1. SiH3SiH2 adsorbed on a silicon-terminated C54 TiSi2(111) surface already carrying 1.7 C6H6 per square nanometer, periodic surface cell of 1.82 square nanometres: optB88-vdW//rev-vdW-DF2 (remark: the same calculation in rev-vdW-DF2 missed its lab check on clean surfaces; the clean surface's cell may differ in width) shift in adsorption energy vs. the clean surface (positive if weaker) -0.12 eV
2. SiHCl3 on the N(CH3)2-modified TaSi2(10-12) slab (silicon termination, initial N(CH3)2 surface density 3.9 per nm²), periodic surface cell of 1.53 square nanometres: rev-vdW-DF2 (remark: this method missed its lab check on clean surfaces; an adsorbed state may be short-lived) shift in adsorption energy vs. the clean surface (positive if weaker) 0.06 eV